With optB88-vdW, we obtain for NiCu2Zn (No. 225) a wavenumber of the lowest-lying optical phonon at the Brillouin zone centre (negative if imaginary) of 177.6 cm^-1.
Calculations on BaAgZn2Ga (No. 44) with hybrid DFT (HSE06) yield a bulk modulus K of 46 GPa.
Calculations on KVOBr3Cl (P1) (+0.75% biaxial strain in the (001) plane) with DFT (r2SCAN) (remark: without LO-TO splitting) yield a highest phonon wavenumber at q = 0 (without LO–TO splitting) of 1018 cm^-1.
Calculations on ordered Cs0.5Rb1.5Te (No. 115) with DFT (PBEsol) yield a mh* (harmonic average over directions) of 1.905 m₀, a Hill shear modulus of 5.14 GPa, a VRH Young's modulus of 13.55 GPa, a second-order elastic constant C11 of 19.10 GPa and a second-order elastic constant C12 of 9.51 GPa.
With HSEsol, we obtain for alpha-NaFeO2-type SrHfN2 (No. 166) (biaxially strained by +1% in the (0001) plane) a calculated minimum direct energy gap of 1.754 eV.
Calculations on ordered Mo0.5W1.5Ta (No. 38) with DFT (PBEsol) (remark: without LO-TO splitting) yield a highest phonon wavenumber at q = 0 (without LO–TO splitting) of 244 cm^-1.
Calculations on Ta2Pt2In (I4/mmm) with PET-OMAD-S (machine-learned potential) yield a V/N of 18 Å³ per atom.
Calculations on HfV2Al4 (I4/mmm) with DFT (r2SCAN) yield a wavenumber of the lowest-lying optical phonon at the Brillouin zone centre (negative if imaginary) of 106.9 cm^-1.
With DFT (r2SCAN), we obtain for Nb6Mo4CoRu (I4/mmm) a V/N of 16 Å³ per atom.
With vdW-DF2, we obtain for TlAlO2 (P63/mmc) (remark: without LO-TO splitting) a highest phonon wavenumber at q = 0 (without LO–TO splitting) of 561 cm^-1.
With PET-MAD-S 1.6 (machine-learned potential), we obtain for Rb2PbBrI3 (No. 71) a V/N of 49 Å³ per atom.
Calculations on potassium azide (KN3) (No. 166) with hybrid DFT (HSE06) yield a calculated band-gap energy of 5.4 eV.
Calculations on Nb3Ir (Pm-3n) with hybrid DFT (HSE06) (remark: without LO-TO splitting) yield a highest phonon wavenumber at q = 0 (without LO–TO splitting) of 333 cm^-1.
Calculations on InFeCl6 (No. 2) with DFT (PBEsol) yield a formation energy from the elements of -0.9 eV/atom.
With DFT (PBEsol), we obtain for LaGaF6 (No. 225) a bulk modulus K of 84 GPa.
With DFT (PBEsol), we obtain for YNi3Al2 (No. 65) a V/N of 15 Å³ per atom.
With DFT (r2SCAN), we obtain for AgCuCdSnSeS3 (No. 1) (+3% biaxial (010) strain at constant perpendicular cell length) (remark: without LO-TO splitting) a highest phonon wavenumber at q = 0 (without LO–TO splitting) of 291 cm^-1.
Calculations on Sc3GaN (No. 221) with SevenNet-0 (machine-learned potential) yield a wavenumber of the lowest-lying optical phonon at the Brillouin zone centre (negative if imaginary) of 113.8 cm^-1.
Calculations on wurtzite-stannite Cu2CdSiSe4 (uniaxial [100] strain of +2%) with DFT (r2SCAN) yield a wavenumber of the lowest-lying optical phonon at the Brillouin zone centre (negative if imaginary) of 40.33 cm^-1.
With DFT (r2SCAN), we obtain for Ba2Ag5LaSe5S (No. 8) (remark: without LO-TO splitting) a highest phonon wavenumber at q = 0 (without LO–TO splitting) of 226 cm^-1.
Calculations on MgCd2ZnS4 (No. 160) with M06-2X yield a calculated band-gap energy of 4.9 eV.
With MS1, we obtain for W2TiSi2C5 (R3m) an electronic DOS in a window of about ±0.2 eV centered on the Fermi energy of 0.335 states/eV per atom.
Calculations on CoAuAg2 (No. 160) (at the lattice parameters of PtAuAg2) with HSEsol yield a calculated band-gap energy of 0.0 eV.
With rigid-ion Morse (force field), we obtain for Ba2Sr2CaO5 (No. 8) a Hill shear modulus of 37.50 GPa, a VRH Young's modulus of 95.60 GPa, a highest zone-center phonon frequency of the computed cell of 438.2 cm^-1, a Poisson's ratio (Voigt–Reuss–Hill average) of 0.275, an isotropic aggregate VP of 4.763 km/s and a transverse sound velocity vt of the polycrystalline aggregate of 2.655 km/s.